Calculated properties

With r²SCAN, we obtain for OsNb8Mo3O32 (space group P1) a density of 4.66 g/cm^3, a decomposition energy ΔE_d (compound minus competing phases) of 36 meV per atom and a cohesive energy E_c of 6.27 eV/atom.
Calculations on SrCa5O6 (space group C2/m) with r²SCAN yield a calculated energy gap of 4.10 eV.
Calculations on AgBiO2 (space group P21/m) with r²SCAN yield a clamped-ion permittivity ε_∞ computed with the r2SCAN functional of 5.85.
With r2SCAN+D4, we obtain for Tb3NS3 (space group Pnma) a bulk modulus B of 75 GPa.
Calculations on Pt9Ag17Ge (space group R3m) with r²SCAN yield an average volume per atom of 16.4 Å^3/atom.
Calculations on V5Ge (space group Cmmm) with LDA yield a bulk modulus B of 211 GPa.
Calculations on RbYTe2 (space group P63/mmc) with r²SCAN yield an average volume per atom of 37.6 Å^3/atom.
With HSE06, we obtain for V15SbSi8O56 (space group R3) a calculated band gap including spin-orbit coupling of 3.92 eV.
Calculations on LaZrSb (space group P4/nmm) with r²SCAN (remark: the magnetic order is undecided) yield a magnetic moment of 0.22 Bohr magnetons per atom.
With r²SCAN, we obtain for CsCl-type ZrZn a formation enthalpy of -0.32 eV/atom.
Calculations on the (0001) surface of NbRh3Al2 (space group P-3m1) with the study of adsorption in HSE06+D4 (starting from r2SCAN's structures) (remark: at this coverage) yield a H adsorption energy (HSE06+D4) of -0.14 eV and a hydrogen adsorption energy minus sulfur adsorption energy using HSE06 with the D4 dispersion correction of 1.29 eV.
Calculations on MgZrN2 (space group I41/amd) with HSE06 yield a HSE06 bulk modulus of 202 GPa, an elastic shear modulus μ at the HSE06 level of 145 GPa and a modulus of elasticity (HSE06) of 351 GPa.
With derived from HSE06, and from the study of self-trapping (r2SCAN, with the carrier's self-interaction removed), with any spin-orbit correction, we obtain for TmYO2(O2) (space group Cm) (remark: 4f levels left out) a calculated conduction band minimum relative to the small hole polaron level, with any spin-orbit correction to E_g of 3.78 eV.
With r2SCAN+rVV10, we obtain for Cu2MgTe2 (space group P-3m1) (NM calculation) a formation enthalpy of -0.35 eV/atom.
Calculations on a (20-21) slab of WC-type NbN (space group P-6m2) with r2SCAN+rVV10 yield a specific surface energy of 3.30 J/m^2.
With r2SCAN, of the electrons alone, at long wavelengths, we obtain for Cs3Mg2Cl7 (space group I4/mmm) a refraction index of 1.652 and a birefringence Δn of 0.011.
Calculations on LiScGeO4 (space group Pnma) with r2SCAN+rVV10 yield a density of 3.99 g/cm^3, a decomposition energy ΔE_d (compound minus competing phases) of 22 meV per atom and a cohesive energy E_c of 5.76 eV/atom.
With r²SCAN, we obtain for CaPt2Al2 (space group I4/mmm) a calculated energy gap of 0.00 eV.
Calculations on Rh2Ga (space group Pnma) with r²SCAN yield a G of 87 GPa and a Young's modulus of elasticity of 232 GPa.
Calculations on HfMnNi6 (space group P63/mmc) with r²SCAN yield a magnetic moment of 0.70 Bohr magnetons per atom.
With HSE06, we obtain for Na3HoI6 (space group C2) (remark: 4f levels left out) a calculated lowest direct bandgap of 4.41 eV.
Calculations on ordered CdTe0.8Se0.2 (space group P3m1) with DD-RSH-CAM with spin-orbit coupling yield an offset of the lowest direct gap above the band gap calculated with DD-RSH-CAM of 0.00 eV.
Calculations on a neutral oxygen-site vacancy (VO) in Ga(NO2)(NO3)4 (space group C2) (O-rich conditions) with r2SCAN+rVV10 yield a defect formation energy of 0.60 eV.
Calculations on ordered Mg0.5Cd0.25Zn0.25S (space group I-42m) with r2SCAN+rVV10 yield a density of 3.32 g/cm^3, a decomposition energy ΔE_d (compound minus competing phases) of 35 meV per atom and a cohesive energy E_c of 3.61 eV/atom.
With r²SCAN, we obtain for a (001) slab of Co4RuGa (space group C2/m) an E_vac − E_F of 4.44 eV.
Calculations on Bi(N3)3 (space group P-1) with r²SCAN yield a G of 12 GPa and a Young's modulus of elasticity of 30 GPa.
Calculations on a neutral oxygen-site vacancy (VO) in Bi2MgHfO6 (space group R3) with r²SCAN yield a change in total supercell magnetisation on introducing a vacancy of 0.00 Bohr magnetons.
With r²SCAN, we obtain for ZrSn2O6 (space group Pbcn) a G of 84 GPa and a Young's modulus of elasticity of 219 GPa.
With r²SCAN, we obtain for GdZrP (space group I4/mmm) a formation enthalpy of -1.18 eV/atom.
With r²SCAN, we obtain for Li5GaGe2O8 (space group Cc) an average volume per atom of 10.5 Å^3/atom.
Calculations on the (001) surface of Li2BaTa2O7 (space group I4/mmm) with r2SCAN+rVV10 yield an ionization potential (IP) of 6.03 eV.
Calculations on NiRu2Al3 (space group Cmmm) with r²SCAN yield an E_surf for the lowest-energy termination of the most easily formed face of 2.41 J/m^2.